SevenNet-l3i5 (machine-learned potential) gives Hf₂SrBaO₆ (space group P4/mmm) a formation energy of -3.4 eV/atom.